{"formula": "amorphous Ga2O3", "case": "25 non-hydroxyl O atoms (those within 4 Å of the defect) at an O vacancy holding two H (charge +2; as one H on metal and a hydroxyl; the missing O was bonded to 3 Ga; nearest metals Ga at 1.9 Å, Ga at 2.3 Å, Ga at 2.5 Å, Ga at 2.7 Å and Ga at 2.9 Å)", "xc": "r2SCAN meta-GGA", "remark": "not checked against measurements; a learned potential made the glass; without the cell's charged background, about 0.2 eV higher per unit of positive charge", "mean initial-state O 1s binding-energy shift (relative to the same atoms without the defect) [eV]": 0.21}
{"formula": "amorphous phase of In-Ga-Zn-O with 3:2:1 cation stoichiometry", "case": "102 O atoms, pristine, quenched model 7", "xc": "r2SCAN meta-GGA", "remark": "not checked against measurements; a learned potential made the glass", "mean initial-state O 1s binding-energy shift (of the 5 bonded to 2 Ga and 1 Zn, relative to the mean of all) [eV]": 0.12, "mean initial-state O 1s binding-energy shift (of the 20 bonded to 2 In and 1 Ga, relative to the mean of all) [eV]": -0.21, "mean initial-state O 1s binding-energy shift (of the 8 bonded to 2 In and 2 Ga, relative to the mean of all) [eV]": 0.24, "mean initial-state O 1s binding-energy shift (of the 10 bonded to 2 In, 1 Ga and 1 Zn, relative to the mean of all) [eV]": 0.16, "mean initial-state O 1s binding-energy shift (of the 3 bonded to 2 In and 1 Zn, relative to the mean of all) [eV]": -0.16, "mean initial-state O 1s binding-energy shift (of the 3 bonded to 2 In and 2 Zn, relative to the mean of all) [eV]": 0.02}
{"formula": "amorphous phase of In-Ga-Zn-O with 2:3:1 cation stoichiometry", "case": "16 O atoms (those within 4 Å of the defect) at an O vacancy with one H 3.0 Å away (charge -1; as H on metal; the missing O was bonded to 2 Ga and 1 Zn; the metals nearest to the vacant site are Zn at 1.8 Å, In at 2.0 Å, In at 2.5 Å, Ga at 3.3 Å and Ga at 3.5 Å)", "xc": "r2SCAN meta-GGA", "remark": "not checked against measurements; a learned potential made the glass; metals trap two of the electrons, and in HSE06 such forms are almost never as stable as charge +1; includes a lasting rearrangement of the glass; without the cell's charged background, about 0.2 eV higher per unit of positive charge", "mean initial-state O 1s binding-energy shift (relative to the same atoms without the defect) [eV]": 0.12}
{"formula": "amorphous In-Ga mixed oxide with a molar In-to-Ga ratio of 1:2", "case": "13 O atoms (those within 4 Å of the defect) at interstitial H (charge -1; as H on metal; nearest metals Ga at 1.7 Å, In at 1.9 Å, Ga at 3.1 Å, Ga at 3.2 Å and In at 3.2 Å)", "xc": "r2SCAN meta-GGA", "remark": "not checked against measurements; a learned potential made the glass; usually not the lowest form at this charge; includes a lasting rearrangement of the glass; without the cell's charged background, about 0.2 eV higher per unit of positive charge", "mean initial-state O 1s binding-energy shift (relative to the same atoms without the defect) [eV]": -0.03}
{"formula": "amorphous phase of In-Ga-Zn-O with 5:1:3 cation stoichiometry", "case": "13 non-hydroxyl O atoms (those within 4 Å of the defect) at interstitial H (charge +1; as a hydroxyl; nearest metals In at 2.5 Å, Ga at 2.5 Å, Zn at 2.9 Å, In at 2.9 Å and In at 3.1 Å)", "xc": "r2SCAN meta-GGA", "remark": "not checked against measurements; a learned potential made the glass; includes a lasting rearrangement of the glass; without the cell's charged background, about 0.2 eV higher per unit of positive charge", "mean initial-state O 1s binding-energy shift (relative to the same atoms without the defect) [eV]": -0.08}
{"formula": "amorphous In-Zn mixed oxide with a molar In-to-Zn ratio of 1:1", "case": "14 O atoms (those within 4 Å of the defect) at an O vacancy holding one H (charge +1; as H on metal; the missing O was bonded to 3 In and 1 Zn; nearest metals Zn at 1.8 Å, In at 2.2 Å, In at 2.3 Å, In at 2.8 Å and In at 2.9 Å)", "xc": "r2SCAN meta-GGA", "remark": "not checked against measurements; a learned potential made the glass; without the cell's charged background, about 0.2 eV higher per unit of positive charge", "mean initial-state O 1s binding-energy shift (relative to the same atoms without the defect) [eV]": 0.06}
{"formula": "amorphous In-Zn mixed oxide with a molar In-to-Zn ratio of 5:1", "case": "12 O atoms (those within 4 Å of the defect) at an O vacancy holding one H (charge +1; as H on metal; the missing O was bonded to 4 In; nearest metals In at 2.0 Å, In at 2.4 Å, In at 2.5 Å, In at 2.7 Å and Zn at 3.1 Å)", "xc": "r2SCAN meta-GGA", "remark": "not checked against measurements; a learned potential made the glass; without the cell's charged background, about 0.2 eV higher per unit of positive charge", "mean initial-state O 1s binding-energy shift (relative to the same atoms without the defect) [eV]": 0.14}
{"formula": "amorphous phase of In-Ga-Zn-O with 1:3:6 cation stoichiometry", "case": "11 O atoms (those within 4 Å of the defect) at an O vacancy (charge 0; the missing O was bonded to 2 Ga and 2 Zn; nearest metals Ga at 1.5 Å, Zn at 1.6 Å, Zn at 2.3 Å, Ga at 2.7 Å and Ga at 3.5 Å)", "xc": "r2SCAN meta-GGA", "remark": "not checked against measurements; a learned potential made the glass", "mean initial-state O 1s binding-energy shift (relative to the same atoms without the defect) [eV]": -0.06}
{"formula": "amorphous In-Ga mixed oxide with a molar In-to-Ga ratio of 1:5", "case": "12 O atoms (those within 4 Å of the defect) at an O vacancy (charge +2; the missing O was bonded to 3 Ga; nearest metals Ga at 2.2 Å, Ga at 2.3 Å, Ga at 2.3 Å, Ga at 3.4 Å and In at 3.4 Å)", "xc": "r2SCAN meta-GGA", "remark": "not checked against measurements; a learned potential made the glass; without the cell's charged background, about 0.2 eV higher per unit of positive charge", "mean initial-state O 1s binding-energy shift (relative to the same atoms without the defect) [eV]": 0.42}
{"formula": "amorphous In-Zn mixed oxide with a molar In-to-Zn ratio of 1:2", "case": "12 O atoms (those within 4 Å of the defect) at an O vacancy (charge 0; the missing O was bonded to 2 In and 2 Zn; nearest metals Zn at 1.7 Å, In at 2.1 Å, In at 2.1 Å, Zn at 2.7 Å and Zn at 3.3 Å)", "xc": "r2SCAN meta-GGA", "remark": "not checked against measurements; a learned potential made the glass; it may ionize in a larger cell", "mean initial-state O 1s binding-energy shift (relative to the same atoms without the defect) [eV]": 0.04}
{"formula": "amorphous In-Zn mixed oxide with a molar In-to-Zn ratio of 1:3", "case": "12 O atoms (those within 4 Å of the defect) at an O vacancy (charge +2; the missing O was bonded to 4 Zn; nearest metals Zn at 1.8 Å, Zn at 1.9 Å, Zn at 2.0 Å, Zn at 2.1 Å and Zn at 3.0 Å)", "xc": "r2SCAN meta-GGA", "remark": "not checked against measurements; a learned potential made the glass; without the cell's charged background, about 0.2 eV higher per unit of positive charge", "mean initial-state O 1s binding-energy shift (relative to the same atoms without the defect) [eV]": 0.22}
{"formula": "amorphous In-Ga-Zn oxide (In:Ga:Zn = 2:1:3)", "case": "13 non-hydroxyl O atoms (those within 4 Å of the defect) at interstitial H (charge +1; as a hydroxyl; nearest metals Zn at 2.2 Å, Zn at 2.4 Å, Zn at 2.4 Å, Zn at 2.5 Å and Zn at 3.2 Å)", "xc": "r2SCAN meta-GGA", "remark": "not checked against measurements; a learned potential made the glass; includes a lasting rearrangement of the glass; without the cell's charged background, about 0.2 eV higher per unit of positive charge", "mean initial-state O 1s binding-energy shift (relative to the same atoms without the defect) [eV]": 0.09}
{"formula": "amorphous In-Ga-Zn oxide (In:Ga:Zn = 4:2:3)", "case": "16 O atoms (those within 4 Å of the defect) at an O vacancy holding one H (charge -1; as H on metal; the missing O was bonded to 1 In, 1 Ga and 2 Zn; nearest metals Ga at 1.7 Å, Zn at 1.9 Å, Zn at 1.9 Å, In at 2.6 Å and Ga at 3.2 Å)", "xc": "r2SCAN meta-GGA", "remark": "not checked against measurements; a learned potential made the glass; metals trap two of the electrons, and in HSE06 such forms are almost never as stable as charge +1; without the cell's charged background, about 0.2 eV higher per unit of positive charge", "mean initial-state O 1s binding-energy shift (relative to the same atoms without the defect) [eV]": -0.09}
{"formula": "amorphous In-Ga oxide (In:Ga = 1:1)", "case": "12 non-hydroxyl O atoms (those within 4 Å of the defect) at interstitial H (charge +1; as a hydroxyl; nearest metals Ga at 2.4 Å, Ga at 2.7 Å, In at 2.8 Å, In at 2.8 Å and In at 2.8 Å)", "xc": "r2SCAN meta-GGA", "remark": "not checked against measurements; a learned potential made the glass; without the cell's charged background, about 0.2 eV higher per unit of positive charge", "mean initial-state O 1s binding-energy shift (relative to the same atoms without the defect) [eV]": 0.19}
{"formula": "amorphous phase of In-Ga-Zn-O with 1:2:1 cation stoichiometry", "case": "10 non-hydroxyl O atoms (those within 4 Å of the defect) at interstitial H (charge +1; as a hydroxyl; nearest metals Ga at 2.3 Å, Ga at 2.4 Å, In at 2.8 Å, Ga at 2.9 Å and In at 3.0 Å)", "xc": "r2SCAN meta-GGA", "remark": "not checked against measurements; a learned potential made the glass; includes a lasting rearrangement of the glass; without the cell's charged background, about 0.2 eV higher per unit of positive charge", "mean initial-state O 1s binding-energy shift (relative to the same atoms without the defect) [eV]": 0.16}
{"formula": "HfO2/SiO2 on Si0.5Ge0.5(001) strained to Si", "case": "model's 3 O atoms bonded to two Hf and one Si in the amorphous SiO2 on the channel's lower face in a stack", "xc": "PBEsol on HSE06 geometries", "remark": "atoms' shifts narrowly missed their lab check; one small model of the interface; the alloy is an ordered stand-in; includes this model's interface dipole", "mean initial-state O 1s binding-energy shift (relative to the mean line inside the amorphous SiO2 on the channel's upper face) [eV]": 0.25, "lowest initial-state O 1s binding-energy shift (relative to the mean line inside the amorphous SiO2 on the channel's upper face) [eV]": 0.09, "highest initial-state O 1s binding-energy shift (relative to the mean line inside the amorphous SiO2 on the channel's upper face) [eV]": 0.42}